Computed values

zirconium cobalt silicide (Zr2CoSi2) (C2/m, no. 12), uniaxial strain ε = -3% along [100] by PET-OMat-S (machine-learned potential) (remark: without LO-TO splitting) -> highest-frequency Γ mode without LO–TO splitting 413 cm-1